DFT results

With r2SCAN, we obtain for AuRh2Cr (space group #123) an absorption cross section per unit volume of a small sphere in water from 400 to 700 nm of 11 μm²/μm³ and an absorption cross section per unit volume of a small sphere in water from 700 to 1350 nm of 2.5 μm²/μm³.
With r2SCAN, we obtain for Ni4Ti3P4 (space group #71) an absorption cross section per unit volume of a small sphere in water from 400 to 700 nm of 14 μm²/μm³ and an absorption cross section per unit volume of a small sphere in water from 700 to 1350 nm of 5.3 μm²/μm³.